Simulation summary

We ran r2SCAN, with HSE06's ε∞ on monoclinic Na<sub>2</sub>NiTiO<sub>4</sub> (space group P2/m) and found that its maximum phonon frequency ω<sub>max</sub> at Γ (with NAC) is 719 cm^-1.